According to HSE06, on r²SCAN's cells, Sr3GaN3 (P63/m) has a HSE06 gap's slope with pressure of 24.5 meV per GPa and a slope of the HSE06 band gap with the logarithm of the volume of -1.65 eV. According to r²SCAN, Hf2Zr2O (P4/mmm) has a computed band gap of 0.00 eV. At the r²SCANh level, NiMg₃O₄ (Pm-3m) shows a computed least direct gap of 4.71 eV, a density of 4.45 g/cm³ and an energy above competing phases of -7 meV/atom. According to G0W0 from HSE06, CoLa₄O₈ (Cmmm) has a least direct gap within one spin by G0W0 from HSE06 of 2.95 eV, a splitting of the conduction edge between the spins by G0W0 from HSE06 of 0.42 eV, a band gap by G0W0 from HSE06 of 2.78 eV and a splitting of the valence edge between the spins by G0W0 from HSE06 of 0.09 eV. According to the RPA on the volume (on r²SCAN's orbitals), ordered Mg₀.₄Cd₀.₆Te₀.₂S₀.₈ (I-4m2) has a volume by the RPA of 25.58 Å³ per atom. At the HSE06 level, InSrI₃ (Cmcm) shows a computed least direct gap of 3.72 eV and a computed band gap with spin-orbit coupling of 3.37 eV. According to r²SCAN, RbOH (Cmc2₁) has a net magnetic moment of 0.00 μB/atom. According to r²SCAN, the TiZr₂C₂ (001) surface (C2/m) has a surface energy of 2.04 J/m2.